Calculated properties

r²SCAN gives the point defect Co_Hf in ordered Hf0.5Zr0.5O2 (P-1) (atomically ordered alloy) an on-site magnetic moment of Co in the -2 charge state, integrated over the PAW sphere of 2.69 Bohr magnetons and an on-site magnetic moment of Co in the -3 charge state, integrated over the PAW sphere of 2.03 Bohr magnetons.